Crystal; Space group; System; Theory; Bulk density of states at the Fermi level [states/(eV atom)]
Mo2N; I41/amd; -; PBEsol on rescaled r²SCAN geometries; 0.718
tetragonal MoSi2 (molybdenum disilicide); No. 139; -; PBEsol on rescaled r²SCAN geometries; 0.0801
Al3Ti; I4/mmm; D022 structure; DFT (r2SCAN); 0.395
RuAl; Pm-3m; -; PBEsol on rescaled r²SCAN geometries; 0.794